| crystal | case | method | remark | result |
|---|---|---|---|---|
| InGaZnO₄ in the amorphous phase | O atom (bonded to 1 Ga and 3 Zn; 2.71 Å from the defect) at an O vacancy (charge 0; the missing O was bonded to 1 In, 1 Ga and 2 Zn; nearest metals Ga at 1.5 Å, Zn at 1.7 Å, In at 2.3 Å, Zn at 2.6 Å and Zn at 3.3 Å) | HSE06 on r²SCAN geometries | such values missed their lab check; a learned potential made the glass | oxygen-17 quadrupolar coupling C_Q -2.28 MHz |
| α-cristobalite SiO2(101) with 4.9 single silanols per nm² | band of the bend of OH bonded to Si (mixed with the motion of the slab's own bonds; the higher in wavenumber of 2 such; one mode per cell) at the reacting site before the step O-H* + Si(nPr)Cl3 → O-Si(nPr)Cl2* + HCl, 1.6 nm² cell | DFT-PBEsol | not checked against measurements | out-of-plane IR intensity per cell 13 km/mol |